First-principles data

harmonic transition-state theory on RPBE//rev-vdW-DF2 gives the reaction N2H4* → 2 NH2* on Ru(0001) precovered with 2.9 tmm per nm² (1.02 nm² cell, tmm: trimethylenemethane) (remark: the reactant is unbound in this method, so this means little) a log10(k1/s⁻¹), forward step, T = 200 °C of 9.5, a log10(k1/s⁻¹), forward step, T = 300 °C of 10.2 and a log10(k1/s⁻¹), forward step, T = 400 °C of 10.7.
harmonic transition-state theory on r2SCAN+rVV10//rev-vdW-DF2 gives the reaction HfI3* → HfI2* + I* on Hf/N-terminated HfN(100) (remark: the same calculation in rev-vdW-DF2 missed its lab check on barriers) a log10(k1/s⁻¹), forward step, T = 200 °C of 9.6, a log10(k1/s⁻¹), forward step, T = 300 °C of 10.1, a log10(k1/s⁻¹), forward step, T = 400 °C of 10.5 and a log10 of the reverse rate constant in s⁻¹ at 300 °C, per site at unit coverages of 9.1.
harmonic transition-state theory on RPBE//rev-vdW-DF2 gives SiH₄* → SiH₃* + H* on Cp-precovered Mo(110) (2.3 Cp/nm²) (1.75 nm² of surface per periodic cell) (remark: an adsorbed state may be short-lived; it may split as it lands) a log10(k1/s⁻¹), forward step, T = 200 °C of 12.8, a log10(k1/s⁻¹), forward step, T = 300 °C of 12.8 and a log10(k1/s⁻¹), forward step, T = 400 °C of 12.8.
harmonic transition-state theory on rev-vdW-DF2 predicts that the elementary step CO₂* → CO* + O* on CO-precovered Ir(211) (9.1 CO/nm²) (1.09 nm² of surface per periodic cell) (remark: this method missed its lab check on clean surfaces' barriers) has a log10(k1/s⁻¹), forward step, T = 200 °C of -0.1, a log10(k1/s⁻¹), forward step, T = 300 °C of 1.8, a log10(k1/s⁻¹), forward step, T = 400 °C of 3.1, a log10 of the reverse rate constant in s⁻¹ at 300 °C, per site at unit coverages of 6.3 and a log10 of the reactive sticking probability at 300 °C, assuming no blocking by the layer of -11.3.
harmonic transition-state theory on rev-vdW-DF2 predicts that Rh(CH₂CHCH₂)(CO)₂* dissociation to Rh(CH₂CHCH)(CO)₂* + H* on H/Rh(211) with an initial coverage of 11.2 H atoms/nm² (1.07 nm² of surface per periodic cell) (remark: this method missed its lab check on clean surfaces' barriers; the layer rearranges into a higher form than its reference, and a lower one may exist; may be too fast, as any rise to the separated fragments isn't counted) has a log10(k1/s⁻¹), forward step, T = 200 °C of 7.8, a log10(k1/s⁻¹), forward step, T = 300 °C of 8.7, a log10(k1/s⁻¹), forward step, T = 400 °C of 9.4 and a log10 of the reactive sticking probability at 300 °C, assuming no blocking by the layer of 0.0.
harmonic transition-state theory on optB88-vdW//rev-vdW-DF2 gives CH₃CH(CH₃)NCH₂(a) → CH₃CH(CH₃)NCH(a) + H(a) on the Al-terminated (100) face of NiAl (remark: the same calculation in rev-vdW-DF2 missed its lab check on barriers) a log10(k1/s⁻¹), forward step, T = 200 °C of 7.6, a log10(k1/s⁻¹), forward step, T = 300 °C of 8.6, a log10(k1/s⁻¹), forward step, T = 400 °C of 9.3, a log10 of the reverse rate constant in s⁻¹ at 300 °C, per site at unit coverages of 4.0 and a log₁₀ of the surface reaction probability per collision from the gas phase at 300 °C of 0.0.
harmonic transition-state theory on rev-vdW-DF2 predicts that the elementary step Si₃H₈* → SiH₃SiH₂* + SiH₃* on the Si-terminated tetragonal MoSi₂(112) slab bearing 4.0 N(CH₃)₂ species per nm² (1.24 nm² of surface per periodic cell) (remark: this method missed its lab check on clean surfaces' barriers; only an estimate, as no saddle converged) has a log10(k1/s⁻¹), forward step, T = 200 °C of -6.0, a log10(k1/s⁻¹), forward step, T = 300 °C of -3.0, a log10(k1/s⁻¹), forward step, T = 400 °C of -0.9 and a log10 of the reactive sticking probability at 300 °C, assuming no blocking by the layer of -16.3.